DFT results

According to PET-OMat-S (machine-learned potential), CdSm2Y (P4mm) (remark: without LO-TO splitting) has a highest-frequency Γ mode without LO–TO splitting of 121 1/cm. At the PBEsol level, KYO2 (P6_3/mmc) (remark: without LO-TO splitting) shows a highest-frequency Γ mode without LO–TO splitting of 507 1/cm.